DFT results

Calculations on the CaTiN2 (010) surface (Cmc21) with r2SCAN meta-GGA (remark: on (010), next to Ca and N) yield a dissociation barrier of adsorbed H2 (r2SCAN) of 0.06 eV, a transition-state energy E_TS for dissociative adsorption of H2 (r²SCAN) of -0.12 eV and a r2SCAN energy of H2 fragments coadsorbed on neighboring sites of -1.17 eV.
Calculations on Al2V4O13 (C2/m) with r2SCAN meta-GGA yield a modulus of rigidity of 62 GPa and an E-modulus of 156 GPa.
Calculations on CaLaAsTe (P4/mmm) with r2SCAN+rVV10 yield a mean atomic volume of 30.8 A^3/atom.
With HSE06 hybrid DFT, we obtain for Hf7TeO16 (Pc) a calculated electronic band gap of 4.50 eV.
Calculations on CsRbNi9In11 (R3m) with r2SCAN+rVV10 yield a mean atomic volume of 22.6 A^3/atom.
Calculations on BaNi2B2 (I4/mmm) with DFT (PBEsol) yield a calculated electronic band gap of 0.00 eV.
Calculations on LaRuPtSi2 (P4/nmm) with r2SCAN meta-GGA yield a modulus of rigidity of 68 GPa and an E-modulus of 177 GPa.
Calculations on Zn2PtO4 (P4122) with HSE06 hybrid DFT yield a mean atomic volume of 11.1 A^3/atom.
With r2SCAN+U+rVV10, we obtain for W5Re2O22 (Cmc21) a net magnetic moment μ of 0.00 μB per atom.
With HSE06 hybrid DFT, we obtain for BaMg3Al2Ge2O10Cl2 (C2) (carriers: electrons) a min[E_CB2(k) − E_CB1(k)] for k near the CBM (HSE06, up to 5 eV) of 1.45 eV.
With r2SCAN meta-GGA, we obtain for Ba3IF5 (P4/nmm) a net magnetic moment μ of 0.00 μB per atom.
Calculations on the (100) surface of YZr11N16 (Pm) with r2SCAN meta-GGA yield a specific surface energy of 1.68 J/m^2.
With HSE06 hybrid DFT, we obtain for GaTiF7 (Imma) a calculated electronic band gap of 6.46 eV.
With r2SCAN meta-GGA, we obtain for GdGa (Cmcm) a mean atomic volume of 24.4 A^3/atom.
With r2SCAN+rVV10, we obtain for AlV2Se4 (P21/m) a ΔE_f of -1.01 eV per atom.
Calculations on Mn6Ge2B (Fm-3m) with r2SCAN meta-GGA yield a ΔE_f of -0.10 eV per atom.
With r2SCAN+rVV10, we obtain for CsMo30Sb12P24 (Pmm2) a bulk modulus B of 51 GPa.
With band alignment in G0W0 (on r2SCAN's bands), we obtain for the (121) surface of post-aragonite SrCO3 (Pmmn) (remark: a learned potential puts a cut that couldn't be used 0.23 J/m² lower) a G0W0 ionization potential of the most stable surface of 7.87 eV and a one-shot GW electron affinity at the most stable facet of -0.21 eV.
With r2SCAN+rVV10, we obtain for Ba2GeTe4 (P21/m) a density of 5.37 g/cm3, an energy relative to competing phases of 33 meV per atom and an E_coh of 3.87 eV per atom.
With r2SCAN+rVV10, we obtain for CuGeSbTe (R-3m) a ΔE_f of 0.06 eV per atom.
With HSE06 hybrid DFT, we obtain for ZnBe2Te3 (Cmc21) a calculated electronic band gap of 2.74 eV.
With r2SCAN+rVV10, we obtain for La5Au2Bi (I4/mcm) a modulus of rigidity of 17 GPa and an E-modulus of 46 GPa.
Calculations on Zn3WO6 (Pa-3) with r2SCAN+rVV10 yield a bulk modulus B of 128 GPa.
Calculations on Fe20Ge3B6 (Fm-3m) with r2SCAN meta-GGA yield a net magnetic moment μ of 1.67 μB per atom.